compound  symmetry  method  result
Cr3O4 (chromium(II,III) oxide)  Immm  r2SCAN+U  crystal density 5.04 g/cm^3; energy relative to the most stable decomposition products 255 meV atom⁻¹; density of states at the Fermi level 0.44 per eV per atom
delafossite LuAgO2  -  r²SCAN  crystal density 8.31 g/cm^3; energy relative to the most stable decomposition products -4 meV atom⁻¹; cohesion energy 5.66 eV atom⁻¹